Simulation summary

An Au_Ga center in β-gallium oxide (C2/m, No. 12) (charge +2, on the Ga site with 6 O at 1.94 to 2.07 Å, atom: O with 2 Ga at 1.89 to 2.01 Å and 1 Au at 2.00 Å, 2.0 Å from the defect) was studied in DFT (r2SCAN), where its Bader charge of O (ground state) equals -1.04 e and its change in the Bader charge of O (from the perfect crystal) equals 0.26 e. Within ωB97X-D3(BJ), the transition state of the gas-phase reaction SiCl3(CH2CH2CH3) + Si(NH2)4 → SiCl2(NH2)(CH2CH2CH3) + SiCl(NH2)3 (singlet path; second reactant: a molecular model of an amino group; surface modeled: silicon nitride) is found to have a Si-Cl distance (breaking bond) of 2.81 Å, a Si-Cl Mayer bond order (breaking bond) of 0.31, a Si-N distance (breaking bond) of 1.88 Å, a Si-N Mayer bond order (breaking bond) of 0.76, a Si-N distance (forming bond) of 1.83 Å and a Si-N Mayer bond order (forming bond) of 0.91. MgPd5P (P4/mmm, No. 123) ((101)-oriented single crystal, current in the (101) plane at 90° to [010], completely diffuse boundary scattering at the surfaces) was studied in r²SCAN + a Boltzmann size-effect model (remark: not checked against measurements; its bulk resistivity comes from a calculation that missed its lab check), where its square-wire resistivity at 295 K (5 nm wide) equals 41.2 μΩ cm, its square-wire resistivity at 295 K (10 nm wide) equals 25.3 μΩ cm and its square-wire resistivity at 295 K (20 nm wide) equals 17.2 μΩ cm. Within ωB97X-D3(BJ), gaseous CuClBr (name: bromochlorocopper) is found to have a Cu-Cl distance of 2.062 Å, a Cu-Br distance of 2.184 Å and a Br-Cu-Cl angle of 179 degrees. dissociative ionization of gaseous AlH2(OSiH3) to AlH2⁺ + SiH3O + 2e⁻ by electron impact was studied in B2GP-PLYP-D3(BJ)//ωB97X-D3(BJ) (remark: not checked against measurements), where its thermochemical threshold energy at 0 K equals 12.94 eV. Within DFT (r2SCAN), In on Al's site in α-Al2O3 (R-3c) (neutral) is found to have a displacement of In from the lattice site of 0.15 Å. One impact of a neutral 15 eV He atom on clean W(100) (θ = 0° from the surface normal, impact parameter b = 1.36 Å (W, top layer) and 1.23 Å (W, depth 1.5 Å), T_slab = 0 K, depth = 0 at the topmost host atom, negative above) was studied in r²SCAN molecular dynamics (remark: one trajectory, not a mean), where its distance from the projectile to its nearest atom (at 0.5 fs) equals 3.50 Å, its distance from the projectile to its nearest atom (at 2.9 fs) equals 2.91 Å, its distance from the projectile to its nearest atom (at 5.3 fs) equals 2.35 Å, its distance from the projectile to its nearest atom (at 7.8 fs) equals 1.86 Å, its distance from the projectile to its nearest atom (at 10.4 fs) equals 1.51 Å and its distance from the projectile to its nearest atom (at 13.3 fs) equals 1.53 Å. A Fe_i center in m-hafnium oxide (charge +3, spin 3/2, about Ci symmetry, nucleus: O with 3 Hf at 2.07 to 2.08 Å, 3.63 Å from the atom with the most spin, mean of 2 alike) was studied in PBEsol on HSE06 geometries, where its isotropic ¹⁷O hyperfine coupling a equals -0.61 MHz, its axial ¹⁷O hyperfine coupling b (A∥ = a + 2b) equals -0.62 MHz and its net spin on the atom (in its Voronoi cell) equals 0.008 electrons. the gas-phase dissociative electron attachment e⁻ + CoCp(CO)(NH3) → CoCp(CO)⁻ + NH3 was studied in B2GP-PLYP-D3(BJ)//ωB97X-D3(BJ) (remark: not checked against measurements; a ground state's spin is unsure; spin-contaminated), where its thermochemical threshold energy at 0 K equals -0.51 eV. Within DFT (r2SCAN), an O atom (bonded to 2 In, 1 Ga and 1 Zn; 3.41 Å from the defect) at interstitial H (charge +1; as a hydroxyl; nearest metals Ga at 2.4 Å, Zn at 2.5 Å, In at 2.9 Å, Zn at 2.9 Å and Zn at 3.0 Å) in amorphous InGaZnO4 of low density (5.24 g/cm³) (remark: not checked against measurements; a learned potential made the glass; includes a lasting rearrangement of the glass; without the cell's charged background, about 0.2 eV higher per unit of positive charge; with the core hole its sign may differ) is found to have an initial-state O 1s binding-energy shift (relative to its element's mean in the defect-free film) of 0.84 eV and an initial-state O 1s binding-energy shift (relative to the same atom without the defect) of 0.23 eV. the reactant complex of the gas-phase reaction Si(CH3)3(N(CH3)2) + HOSiH2OSiH2OH → Si(CH3)3(OSiH2OSiH2OH) + HN(CH3)2 (singlet; path: proton relay through the neighboring OH; second reactant: a molecular model of a pair of neighbouring silanols; surface modeled: silica) was studied in ωB97M-V//ωB97X-D3(BJ) (remark: not checked against measurements), where its enthalpy at 298 K relative to the separated reactants equals -48.4 kJ/mol. Within hybrid DFT (HSE06), Ta on Si's site in diamond cubic Si (Fd-3m) (net spin 1 μB at charge 0 and 2 μB at charge -1) (remark: such values missed their lab check) is found to have a relaxation energy (charge 0, from the geometry of charge -1) of 0.03 eV, a Huang Rhys factor (charge 0, from the geometry of charge -1) of 1.2, an effective phonon energy (charge 0, along the 0/-1 configuration coordinate) of 26 meV, a relaxation energy (charge -1, from the geometry of charge 0) of 0.03 eV, a Huang Rhys factor (charge -1, from the geometry of charge 0) of 1.2 and an effective phonon energy (charge -1, along the 0/-1 configuration coordinate) of 26 meV.